Calculated properties

Calculations on a neutral gold antisite on the lanthanum site in LaAuS2 (lanthanum gold sulfide) (Pmma) (32-atom cell) with hybrid DFT (HSE06) yield a calculated widest gap near the Fermi level of 1.324 eV and a calculated gap between filled and empty levels of 0.021 eV.
Calculations on a tellurium-on-silicon substitution in dimagnesium silicate (Cmc2_1) (1 in 10) with HISS yield a calculated widest gap near the Fermi level of 5.521 eV and a calculated gap between filled and empty levels of 5.521 eV. Experiment gives undoped Mg2SiO4 (forsterite, Pnma) a band gap of 8.7 eV (300 K, normal-incidence specular reflectance).
Calculations on a chlorine-on-selenium substitution (next to 1 Ag and 3 Pt) in Pt2AgSe4 (platinum silver selenide) (P2/m) (1 in 16) with mBEEF yield a calculated widest gap near the Fermi level of 0.304 eV and a calculated gap between filled and empty levels of 0.000 eV.
Calculations on a neutral oxygen vacancy in SrPtPoO6 (P312) (27-atom cell) with r2SCAN0 (remark: doubtful) yield a calculated widest gap near the Fermi level of 2.250 eV.